DFT results

Calculations on ScGaBN₃ [#38] (using the GaAlBN₃ cell parameters) with rVV10 yield a calculated band gap of 0.83 eV.
Calculations on SnGeTe₂ [#8] (+1.5% isotropic strain within the (001) plane) with TPSS yield a calculated band gap of 0.20 eV.
Calculations on MgIr2O4 [Fd-3m] with GGA-PBEsol yield an electron effective mass of 0.53 electron masses.
With PET-OMat-S+D3(BJ) (machine-learned potential), we obtain for scandium indium nitride (ScInN₂) [#166] (-0.75% isotropic strain within the (0001) plane) (remark: without LO-TO splitting) a highest zone-center phonon of 578 cm⁻¹.
With PET-OMat-S (machine-learned potential), we obtain for hafnium vanadium carbide (Hf₂VC₃) [#11] a shear modulus (Hill average) of 170.6 GPa, a Young's modulus (Hill average) of 415.2 GPa, a highest zone-centre vibration of the computed cell of 685.3 cm⁻¹, an energy relative to the P2/m order of -26.79 meV/atom, a Poisson's ratio (Hill average) of 0.217 and a longitudinal speed of sound in a polycrystal of 6.602 km/s.
Calculations on gallium aluminum nitride (GaAlN₂) [#156] (at p = 20 GPa) with HSE06@PBE yield a calculated band gap of 5.11 eV.
Calculations on hafnium molybdenum nitride (HfMo₃N₄) [#10] (-1% isotropic strain within the (001) plane) with GGA-PBE yield a longest distance from Mo to its first shell of neighbours of 2.214 Å and a strain normal to the (001) plane of 0.494 %.
With PW91, we obtain for Ni2CuAl3 [Pm] (remark: doubtful: it includes the strain energy of another functional's geometry) a formation energy of -0.26 eV per atom.
Calculations on ZnBi2SnO6 [R3] with GGA-PBEsol yield a calculated smallest direct gap of 3.228 eV.
Calculations on PtNi₃Al₄ intermetallic [#146] with LDA (VWN) yield a density of states within about 0.2 eV of the Fermi level of 0.271 states/eV per atom.
Calculations on MgZn3Se4 [P3m1] (+4.5% biaxial strain in the (0001) plane, other dimensions held) with HSE yield a calculated band gap of 2.03 eV.
With GGA-PBE, we obtain for M'-YTaO4 [P2/c] (+2.25% shear strain between [010] and [100]) an energy relative to the unstrained cell of 1.267 meV/atom and a shear stress of 1.428 GPa.
Calculations on Zr₄Se₃S [#221] with PET-OMat-S (machine-learned potential) (remark: without LO-TO splitting) yield a highest zone-center phonon of 213 cm⁻¹.
Calculations on MoNbS₂Se₂ [#187] (+3% biaxial (0001) strain at constant perpendicular cell length) with MS2 yield a density of states within about 0.2 eV of the Fermi level of 0.531 states/eV per atom.
Calculations on FeCo₂Pd intermetallic [#10] with SevenNet-l3i5 (machine-learned potential) yield a volume of 12.6 Å³ per atom.
Calculations on Cd₂SSe [#156] (+2.4% biaxial (10-10) strain at constant perpendicular cell length) with DFT-LDA yield a calculated band gap of 0.17 eV.